First-principles data

formula & symmetry & system & functional & result \\
\hline
L12 TaCo3 & Pm-3m & +1.5% isotropic strain within the (111) plane & EAM (force field) & strain energy 6.766 meV per atom; avg. in-plane stress (+ = tension) 5.695 GPa \\
tetragonal Ca-Mn-Bi compound CaMnBi2 & I-4m2 & uniaxially strained by +3% along [100] & PET-OMat-S (machine-learned potential) & strain energy 4.006 meV per atom; uniaxial tensile stress (negative in compression) 1.605 GPa \\